{"formula": "alpha-quartz silica", "case": "pair made of interstitial H and an Al-for-Si substitution, charge -1, spin 1/2, about C1 symmetry, nucleus: O with 1 Si at 1.57 Å and 1 Al at 1.73 Å, 2.24 Å from the atom with the most spin", "xc": "HSE06", "remark": "this charge is never the stable one", "smallest-magnitude principal value of the ¹⁷O hyperfine tensor [MHz]": -39.0, "¹⁷O principal hyperfine coupling constant (middle by magnitude) [MHz]": -39.2, "¹⁷O HFC principal value Aii (greatest in magnitude) [MHz]": -56.1, "A_iso^core(¹⁷O) [MHz]": 3.69}
{"formula": "monoclinic hafnium oxide", "case": "pair made of interstitial H and an Al-for-Hf substitution, charge -1, spin 1/2, about C1 symmetry, nucleus: O with 4 Hf at 2.12 to 2.28 Å, 2.16 Å from the atom with the most spin", "xc": "HSE06", "remark": "this charge is never the stable one", "smallest-magnitude principal value of the ¹⁷O hyperfine tensor [MHz]": 2.57, "¹⁷O principal hyperfine coupling constant (middle by magnitude) [MHz]": 3.92, "¹⁷O HFC principal value Aii (greatest in magnitude) [MHz]": -17.1, "A_iso^core(¹⁷O) [MHz]": 3.90}
{"formula": "monoclinic ZrO2", "sg": "P21/c", "case": "interstitial Zr, charge +3, spin 1/2, about C1 symmetry, nucleus: O with 4 Zr at 2.04 to 2.33 Å, 4.31 Å from the atom with the most spin", "xc": "HSE06", "smallest-magnitude principal value of the ¹⁷O hyperfine tensor [MHz]": 2.04, "¹⁷O principal hyperfine coupling constant (middle by magnitude) [MHz]": 2.63, "¹⁷O HFC principal value Aii (greatest in magnitude) [MHz]": -7.83, "A_iso^core(¹⁷O) [MHz]": 2.08}
{"formula": "IGZO", "sg": "No. 10", "case": "pair made of a Zn vacancy and an O vacancy, Ga and Zn ordered in rows, charge +1, spin 1/2, on the O site with 2 Ga and 2 Zn at a mean 1.99 Å, about C1 symmetry, nucleus: O with 2 Ga at 1.84 Å and 1 Zn at 2.20 Å, 3.01 Å from the atom with the most spin", "xc": "HSE06", "smallest-magnitude principal value of the ¹⁷O hyperfine tensor [MHz]": -0.50, "¹⁷O principal hyperfine coupling constant (middle by magnitude) [MHz]": -0.52, "¹⁷O HFC principal value Aii (greatest in magnitude) [MHz]": -24.0, "A_iso^core(¹⁷O) [MHz]": 6.54}
{"formula": "rutile (titanium dioxide)", "case": "O vacancy, charge +1, spin 1/2, about Cs symmetry, nucleus: O with 3 Ti at 1.87 to 2.05 Å, 2.05 Å from the atom with the most spin", "xc": "HSE06", "remark": "the defect's images may have set the spin's place; its structure isn't quite that of the measured centre", "smallest-magnitude principal value of the ¹⁷O hyperfine tensor [MHz]": 1.46, "¹⁷O principal hyperfine coupling constant (middle by magnitude) [MHz]": 6.61, "¹⁷O HFC principal value Aii (greatest in magnitude) [MHz]": 7.64, "A_iso^core(¹⁷O) [MHz]": -1.20}
{"formula": "rutile tin dioxide", "case": "Ga-for-Sn substitution, charge 0, spin 1/2, about C2v symmetry, nucleus: O with 2 Sn at 2.19 Å and 1 Ga at 2.20 Å, with the most spin", "xc": "HSE06", "smallest-magnitude principal value of the ¹⁷O hyperfine tensor [MHz]": 79.6, "¹⁷O principal hyperfine coupling constant (middle by magnitude) [MHz]": 80.8, "¹⁷O HFC principal value Aii (greatest in magnitude) [MHz]": -312, "A_iso^core(¹⁷O) [MHz]": 113}
{"formula": "sapphire (alumina)", "case": "Al vacancy, charge +3, spin 2, about C1 symmetry, nucleus: O with 3 Al at 1.84 to 1.94 Å, 2.73 Å from the atom with the most spin", "xc": "HSE06", "remark": "a lower, rearranged state exists; the state is in doubt; the ground state is unsure", "smallest-magnitude principal value of the ¹⁷O hyperfine tensor [MHz]": 14.8, "¹⁷O principal hyperfine coupling constant (middle by magnitude) [MHz]": 15.0, "¹⁷O HFC principal value Aii (greatest in magnitude) [MHz]": -67.9, "A_iso^core(¹⁷O) [MHz]": 23.2}
{"formula": "diamond cubic silicon", "sg": "No. 227", "case": "pair made of interstitial O and a Pt substitutional, charge +1, spin 1/2, about Cs symmetry, nucleus: O with 2 Si at 1.61 to 1.62 Å, part of the defect, 2.99 Å from the atom with the most spin", "xc": "HSE06", "remark": "probably depends on the cell's size", "smallest-magnitude principal value of the ¹⁷O hyperfine tensor [MHz]": -10.6, "¹⁷O principal hyperfine coupling constant (middle by magnitude) [MHz]": -11.0, "¹⁷O HFC principal value Aii (greatest in magnitude) [MHz]": -11.4, "A_iso^core(¹⁷O) [MHz]": -0.32}
{"formula": "beta-gallium oxide", "sg": "No. 12", "case": "Ga vacancy, charge +1, spin 1, on the Ga site with 4 O at a mean 1.84 Å, about C1 symmetry, nucleus: O with 2 Ga at 1.97 to 1.99 Å, with the most spin", "xc": "HSE06", "remark": "a lower, rearranged state exists; the state is in doubt", "smallest-magnitude principal value of the ¹⁷O hyperfine tensor [MHz]": 44.3, "¹⁷O principal hyperfine coupling constant (middle by magnitude) [MHz]": 45.5, "¹⁷O HFC principal value Aii (greatest in magnitude) [MHz]": -159, "A_iso^core(¹⁷O) [MHz]": 58.2}
{"formula": "cubic yttrium oxide", "case": "O self-interstitial, charge +1, spin 1/2, about C1 symmetry, nucleus: O with 4 Y at 2.22 to 2.33 Å, 2.94 Å from the atom with the most spin", "xc": "HSE06", "smallest-magnitude principal value of the ¹⁷O hyperfine tensor [MHz]": -0.01, "¹⁷O principal hyperfine coupling constant (middle by magnitude) [MHz]": -0.07, "¹⁷O HFC principal value Aii (greatest in magnitude) [MHz]": -10.4, "A_iso^core(¹⁷O) [MHz]": 2.76}
{"formula": "antiferrodistortive strontium titanate", "case": "pair made of a Sr vacancy and an O vacancy, charge +1, spin 1/2, on the O site with 4 Sr and 2 Ti at a mean 2.49 Å, about C1 symmetry, nucleus: O with 2 Ti at 1.95 to 1.98 Å and 2 Sr at 2.60 to 2.67 Å, 2.89 Å from the atom with the most spin, mean of 2 alike", "xc": "HSE06", "remark": "this charge is never the stable one; some of the distortion may be the host's own", "smallest-magnitude principal value of the ¹⁷O hyperfine tensor [MHz]": -0.54, "¹⁷O principal hyperfine coupling constant (middle by magnitude) [MHz]": -0.58, "¹⁷O HFC principal value Aii (greatest in magnitude) [MHz]": -13.0, "A_iso^core(¹⁷O) [MHz]": 3.51}
{"formula": "c-indium oxide", "case": "S-for-O substitution, charge +3, spin 1/2, about C1 symmetry, nucleus: O with 1 S at 1.59 Å and 2 In at 2.42 to 2.44 Å, 1.59 Å from the atom with the most spin", "xc": "HSE06", "remark": "this charge is never the stable one", "smallest-magnitude principal value of the ¹⁷O hyperfine tensor [MHz]": 19.4, "¹⁷O principal hyperfine coupling constant (middle by magnitude) [MHz]": 20.1, "¹⁷O HFC principal value Aii (greatest in magnitude) [MHz]": -106, "A_iso^core(¹⁷O) [MHz]": 35.8}
{"formula": "wurtzite ZnO", "sg": "P63mc", "case": "Cu on Zn's site next to N on O's site, charge +2, spin 1, about Cs symmetry, nucleus: O with 4 Zn at 1.92 to 2.02 Å, 3.93 Å from the atom with the most spin", "xc": "HSE06", "remark": "rough, as it's sensitive to the k-mesh", "smallest-magnitude principal value of the ¹⁷O hyperfine tensor [MHz]": -0.96, "¹⁷O principal hyperfine coupling constant (middle by magnitude) [MHz]": -1.04, "¹⁷O HFC principal value Aii (greatest in magnitude) [MHz]": -1.97, "A_iso^core(¹⁷O) [MHz]": 0.01}
{"formula": "β-Si3N4", "sg": "P63/m", "case": "C on Si's site next to interstitial O, charge -1, spin 1/2, about C1 symmetry, nucleus: O with 1 C at 1.22 Å, part of the defect, 4.3 Å from the atom with the most spin", "xc": "HSE06", "remark": "this charge is never the stable one", "smallest-magnitude principal value of the ¹⁷O hyperfine tensor [MHz]": 0.15, "¹⁷O principal hyperfine coupling constant (middle by magnitude) [MHz]": -0.18, "¹⁷O HFC principal value Aii (greatest in magnitude) [MHz]": 0.23, "A_iso^core(¹⁷O) [MHz]": -0.03}
{"formula": "HfSiO4", "sg": "I41/amd", "case": "vacancy of Si, charge -3, spin 1/2, about Cs symmetry, nucleus: O with 2 Hf at 1.91 to 1.97 Å, 2.6 Å from the atom with the most spin", "xc": "HSE06", "remark": "this charge is never the stable one", "smallest-magnitude principal value of the ¹⁷O hyperfine tensor [MHz]": -3.90, "¹⁷O principal hyperfine coupling constant (middle by magnitude) [MHz]": -4.23, "¹⁷O HFC principal value Aii (greatest in magnitude) [MHz]": -13.3, "A_iso^core(¹⁷O) [MHz]": 2.11}
{"formula": "disilicon dinitride oxide", "sg": "No. 36", "case": "pair made of interstitial H and N on the O site, charge -1, spin 1/2, about Cs symmetry, nucleus: O with 2 Si at 1.62 to 1.63 Å, 3.81 Å from the atom with the most spin, mean of 2 alike", "xc": "HSE06", "remark": "this charge is never the stable one", "smallest-magnitude principal value of the ¹⁷O hyperfine tensor [MHz]": -10.7, "¹⁷O principal hyperfine coupling constant (middle by magnitude) [MHz]": -10.8, "¹⁷O HFC principal value Aii (greatest in magnitude) [MHz]": -11.6, "A_iso^core(¹⁷O) [MHz]": -0.06}
{"formula": "3C-silicon carbide", "sg": "No. 216", "case": "pair made of a Si vacancy and an O-for-C substitution, 3C polytype, charge -1, spin 1/2, about Cs symmetry, nucleus: O with 3 Si at 1.83 Å, part of the defect, 3.5 Å from the atom with the most spin", "xc": "HSE06", "smallest-magnitude principal value of the ¹⁷O hyperfine tensor [MHz]": 2.19, "¹⁷O principal hyperfine coupling constant (middle by magnitude) [MHz]": 3.00, "¹⁷O HFC principal value Aii (greatest in magnitude) [MHz]": 3.18, "A_iso^core(¹⁷O) [MHz]": 0.14}
{"formula": "HZO", "sg": "No. 7", "case": "pair made of interstitial H and a F-for-O substitution, polar orthorhombic phase, Hf and Zr in alternate (001) planes, charge -1, spin 1/2, on the O site with 1 Hf and 2 Zr at a mean 2.11 Å, about C1 symmetry, nucleus: O with 2 Zr at 2.06 to 2.17 Å and 1 Hf at 2.11 Å, 3.71 Å from the atom with the most spin", "xc": "HSE06", "remark": "this charge is never the stable one", "smallest-magnitude principal value of the ¹⁷O hyperfine tensor [MHz]": 0.08, "¹⁷O principal hyperfine coupling constant (middle by magnitude) [MHz]": 0.28, "¹⁷O HFC principal value Aii (greatest in magnitude) [MHz]": -9.30, "A_iso^core(¹⁷O) [MHz]": 1.99}